Computed values

According to HSE06@PBE, Cd3S2Se (space group Imm2) has a computed electronic band gap of 1.68 eV. At the PET-OMAD-S+D3(BJ) (machine-learned potential) level, the (100) facet of Ga5As3Sb2 (space group C2) (18.8 Å thick) shows a surface energy of 1.10 J/m^2. According to DFT (r2SCAN), Hf5CPN3 (space group Cm) has a D_calc of 12.55 g/cm³, a mean nearest-neighbour distance of 2.246 Å, a unit-cell edge length a of 10.46 Å, a unit-cell parameter b of 4.719 Å, a lattice constant c of 7.391 Å and a lattice angle β of the conventional cell of 134.9 °. According to DFT (LDA), the (010) facet of Mg5ZnO6 (space group Cmmm) (12.7 Å thick) has an EA of 1.91 eV.